Q: What does PBEsol give for Al4PAs3 (Amm2) ((001) biaxial strain, ε = -1.6%)?
A: The volume per atom is 22.0 Å³ per atom.